DFT results

When holes in Sr3Hf2O7 in Ccce is calculated with r2SCAN + SOC, the thermoelectric power (TEP) at 600 K with doping of 1e+18 per cubic centimetre is 770 uV/K, the thermoelectric power (TEP) at 600 K with doping of 1e+19 per cubic centimetre is 572 uV/K, the thermoelectric power (TEP) at 600 K with doping of 1e+20 per cubic centimetre is 376 uV/K and the thermoelectric power (TEP) at 600 K with doping of 1e+21 per cubic centimetre is 196 uV/K.